DFT results

Crystal	System	Functional	Remark	Lowest segregation energy relative to the same kind of site in bulk Al3Sc (negative if bound) [eV]
interstitial carbon in the Σ5 (210)[001] symmetrical tilt boundary of L1_2-ordered Al3Sc	0.89 solutes per nm² of boundary	r²SCAN	not checked against measurements	-0.41